Within r2SCAN, the bound Br–vacancy pair, with the vacancy on the V site, in hexagonal vanadium disilicide (P6222) (Br next to 4 V and 8 Si, one Si atom moved from its own site to a site of V) is found to have an energy quantum of the softest of the three localised bromine vibrations with the host held fixed of 22 meV, an energy quantum of the second-highest of the three localised bromine vibrations with the host held fixed of 24 meV and a highest of the three localised-mode energies of bromine (frozen host) of 26 meV.
Br trapped at a vacancy of Ru in RuAl (Pm-3m) (Br next to 8 Al and 6 Ru) was studied in r2SCAN, where its energy quantum of the softest of the three localised bromine vibrations with the host held fixed equals 11 meV, its energy quantum of the second-highest of the three localised bromine vibrations with the host held fixed equals 11 meV and its highest of the three localised-mode energies of bromine (frozen host) equals 11 meV.